How well do first-principles methods describe ZnAl2O4 (Fd-3m)?

Lattice thermal conductivity at 300 K
- calculated, Boltzmann equation in PET-MAD, on a structure that the potential relaxed and DFT didn't, by the Boltzmann equation in a learned potential: 25.79 W/(m K)
- measured: 27.3 W/(m K) (thermal conductivity, ceramic, 97.0% dense, xenon flash)